First-principles data

Calculations on the (1 1 0) surface plane of beryllium zinc tin arsenide (BeZnSn2As4) [I-4] with r²SCAN yield a γ_surf of 0.74 J/m^2.
Calculations on the (3-2-12) surface plane of Lu6Pt7Cu intermetallic [R-3] with r²SCAN yield a work function Φ of 3.69 eV.
With G0W0 with spin-orbit coupling, we obtain for calcium bismuth oxide (CaBi2O4) [C2/m] a theoretical band gap of 3.17 eV.
With r²SCAN, we obtain for lead magnesium telluride (PbMg11Te12) [P3m1] a formation energy from the elements of -0.98 eV per atom.
With GGA-PBEsol, we obtain for the (2 1 1) surface plane of NbNi8 intermetallic [I4/mmm] a γ_surf of 2.76 J/m^2.
With rev-vdW-DF2, we obtain for scandium telluride (ScTe2) [C2/m] a mass per unit volume of 5.30 g/cm³, an energy above the convex hull of competing phases of 99 meV per atom and a N(EF) of 0.14 per eV per atom.
With r²SCAN, we obtain for barium metatantalate [Pmma] a mass per unit volume of 7.77 g/cm³, an energy above the convex hull of competing phases of 24 meV per atom and a cohesive energy per atom of 7.15 eV per atom. When BaTa2O6 (hexagonal, P6/mmm) is measured, the density is 7.65 g/cm³ (experimental density).
With HSE06, on the structure from r2SCAN, of the electrons alone, at long wavelengths, we obtain for gadolinium magnesium hafnium oxide (Gd2MgHfO6) [Ibca] a birefringence of 0.034 and an index of refraction of 1.910.